Calculated properties

With r²SCAN, we obtain for NaNiF3 (Pnma) (element: Na) an energy relative to competing phases after complete removal of sodium of 17 meV atom⁻¹.

With r²SCAN, we obtain for Na2NiTiO4 (P2/c) (element: Na) an energy relative to competing phases after complete removal of sodium of 166 meV atom⁻¹.

Calculations on the sodium zirconium vanadium selenide NaZr<sub>2</sub>VSe<sub>4</sub> (No. 166) (element: Na) with r2SCAN+rVV10 yield an energy relative to competing phases after complete removal of sodium of 102 meV atom⁻¹.